First-principles data

Zr$_2$Ir$_2$SnAl (space group P-6m2) by HSE06 → density of states within about 0.2 eV of the Fermi level 0.427 states/eV per atom
WRu$_3$ (space group Imm2), uniaxial strain ε = -4.5% along [001] by SCAN → density of states within about 0.2 eV of the Fermi level 0.750 states/eV per atom, mean Fermi velocity 5.006 10⁵ m/s
TaWS4 (space group P-6m2) by r2SCAN+D3(BJ) → density of states within about 0.2 eV of the Fermi level 0.388 states/eV per atom
Ti$_3$VTe$_6$ (space group R-3) by vdW-DF-cx → density of states within about 0.2 eV of the Fermi level 0.770 states/eV per atom, spin polarisation near the Fermi level 16.35 %, largest spin moment on one atom 2.106 μB